Formula & System & Method & Remark & ¹¹⁵In quadrupolar coupling constant C_Q [MHz] \\
\hline
amorphous InGaZnO4 of low density (4.75 g/cm³) & In atom (bonded to 5 O; 2.55 Å from the defect) at interstitial H (charge -1; as a hydroxyl; nearest metals Ga at 2.3 Å, In at 2.6 Å, Zn at 3.0 Å, Ga at 3.1 Å and In at 3.1 Å) & HSE06 on r2SCAN geometries & such values missed their lab check, which had only other elements; a learned potential made the glass; metals trap two of the electrons, and in HSE06 such forms are almost never as stable as charge +1 & -227 \\